First-principles data

Within DFT (r2SCAN), BaMoN3 (C2/m) is found to have a C11 of 136 GPa, a C12 of 91.1 GPa, a C13 of 85.4 GPa, a C22 of 167 GPa, a C23 of 98.3 GPa and a C33 of 137 GPa.

Within DFT (r2SCAN), ZnCuNb2 (P4/mmm, tetragonal) is found to have a density of states at the Fermi level of 0.59 per eV per atom.

Hg3MoSe2F6 (P-1) was studied in r2SCAN+U, where its energy above hull (E_hull) equals 0.0 meV/atom, its theoretical density equals 7.11 g/cm3 and its E_form (SOC) equals -1.728 eV/atom.

In7Pt3 (Im-3m, cubic) was studied in DFT (r2SCAN), where its CIE L* equals 82, its redness (a*) equals -1, its b* value equals 2 and its colour coordinate C* (CIELAB) equals 2.

RhRu2 (Cmcm, orthorhombic) was studied in DFT (r2SCAN), where its Re εr at 633 nm wavelength equals -9.6 and its ε2 at 633 nm equals 51.

Within DFT (r2SCAN), Sc2MgZnGa2 (P-6m2) is found to have an ε″ (interband, 3 eV) of 14 and an ε″ (interband, 5 eV) of 9.6.

Within DFT (r2SCAN), Mg2RhIrO6 (R3) is found to have a modulus of rigidity of 86.4 GPa, a modulus of elasticity in tension of 227 GPa, a Poisson coefficient of 0.32, a theoretical density of 7.06 g/cm3, an inverse volume compressibility of 206 GPa and a universal anisotropy index A^U of 0.19.

Within DFT (r2SCAN), Ti3PO2 (P-3m1, trigonal) is found to have a n(Ti 3d) per atom summed over filled states of 2.8, an occupied Ti 3d band centre relative to EF of -2.91 eV, a n(P 3p) per atom summed over filled states of 3.8, an occupied P 3p band centre relative to EF of -4.25 eV, a n(O 2p) per atom summed over filled states of 5.0 and an occupied O 2p band centre relative to EF of -7.38 eV.

Within DFT (r2SCAN), AlCa3Li2 (P-3m1, trigonal) is found to have a density of states at the Fermi level of 0.60 per eV per atom.

Within DFT (r2SCAN), FeNi3Zn (C2/m) is found to have a saturation magnetisation μ_0M_s of 0.95 T and a spin polarization at the Fermi level of -46 %.

Within r2SCAN+U shifted to the HSE06 gap, WNbCa2O6 (P21/c, monoclinic) is found to have a calculated absorption onset relative to the band gap of 0.47 eV, a lowest photon energy with direct absorption coefficient α_dir ≥ 10 μm⁻¹ of 1.77 eV, an absorption coefficient at 589 nm from direct transitions of 55 per μm and an ideal PCE at 0.5 μm absorber thickness (direct transitions only) of 18.5 %.

Within DFT (r2SCAN), Al4CaS7 (Pmn21, orthorhombic) is found to have a DOS effective mass md* of the conduction band of 0.90 m_0, a conduction-band effective DOS at 300 K of 2.2e+19 per cm³, an energy separation to the next conduction band of 0.06 eV, a hole effective mass mp* of 2.9 m_0, a mdh* of 4.6 m_0 and an effective DOS Nv (T = 300 K) of 2.5e+20 per cm³.

RuY2Si (P21/m, monoclinic) was studied in DFT (r2SCAN), where its ε″ (interband, 0.5 eV) equals 56, its ε″ (interband, 0.75 eV) equals 53, its ε″ (interband, 1 eV) equals 47, its ε″ (interband, 1.25 eV) equals 34, its ε″ (interband, 1.5 eV) equals 26 and its ε″ (interband, 2 eV) equals 16.

Cu3Mg2Ca2 (C2/m, monoclinic) was studied in DFT (r2SCAN), where its spectral extent of optical hyperbolicity equals 0.00 eV and its average interband dielectric loss factor ε″ over the 800–2500 nm band equals 38.

Within DFT (r2SCAN), Ni9Mn2V (P4/mmm, tetragonal) is found to have an average volume of vanadium atoms by Bader partitioning of 9.0 Å^3, an average volume of manganese atoms by Bader partitioning of 10.1 Å^3 and an average volume of nickel atoms by Bader partitioning of 11.6 Å^3.

Within DFT (r2SCAN), Mg6SrGe2 (P4/mmm, tetragonal) is found to have a V/N of 23 Å3/atom.